r2SCAN+rVV10 predicts that In-doped rocksalt Al0.83Sc0.17N with 2.08% of the cation sites substituted (no applied stress, one SQS realization with cell contents Al39Sc8InN48) (remark: this method missed its lab check) has a relative energy (wurtzite phase = 0) of 228.1 meV per formula unit.
DFT-PBEsol predicts that GaN in the flat-layer P6_3/mmc-type hexagonal structure (planarity imposed), cation sites 18.8% occupied by Si and 6.25% vacant for charge neutrality (no applied stress, one SQS realization with cell contents Ga36Si9N48) (remark: not checked against measurements) has a relative energy (wurtzite phase = 0) of 400.0 meV per formula unit.
DFT-r2SCAN predicts that rock salt Al0.67Sc0.33N with Be on 6.25% of the cation sites and compensating vacancies on 2.08% of the N sites (stress-free, one quasi-random Al29Sc16Be3N47 cell) (remark: the same calculation in r2SCAN+rVV10 missed its lab check) has a relative energy (wurtzite phase = 0) of 152.6 meV per formula unit.
DFT (LDA) predicts that AlN, layered hexagonal, buckling suppressed by constraint, cation-site dopants Ca (4.17%) and Ti (4.17%) (no applied stress, one SQS realization with cell contents Al44Ca2Ti2N48) (remark: not checked against measurements) has a relative energy (wurtzite phase = 0) of 153.0 meV per formula unit.
DFT (LDA) predicts that B3-type GaN with cation-site occupancies of 4.17% Ca and 2.08% Nb (no applied stress, one SQS realization with cell contents Ga45Ca2NbN48) (remark: not checked against measurements) has a relative energy (wurtzite phase = 0) of 27.5 meV per formula unit.
DFT-r2SCAN gives layered hexagonal GaN alloyed with Y (8.33% of the cation sublattice), flat layers imposed (no applied stress, one SQS realization with cell contents Ga44Y4N48) (remark: not checked against measurements) a relative energy (wurtzite phase = 0) of 422.1 meV per formula unit.
HSE06 on r2SCAN+rVV10 geometries gives AlN, layered hexagonal, buckling suppressed by constraint, cation-site dopants Ca (8.33%) and Ge (8.33%) (no applied stress, one SQS realization with cell contents Al40Ca4Ge4N48) (remark: not checked against measurements) a relative energy (wurtzite phase = 0) of 251.0 meV per formula unit.
r2SCAN+rVV10 gives zinc blende GaN (at its own relaxed lattice constants) (remark: not checked against measurements) a relative energy (wurtzite phase = 0) of 13.7 meV per formula unit.